Computed values

| Compound | Symmetry | Functional | Remark | Result |
|---|---|---|---|---|
| rhombohedral gold indium bismuth antimonide Au2In2BiSb | No. 160 | AM05 | doubtful: it includes the strain energy of another functional's geometry | energy of formation -0.09 eV per atom |
| trigonal Ni-Ru compound NiRu2 | No. 164 | GGA-PBEsol | - | resistivity at 300 K 14.7 μΩ cm |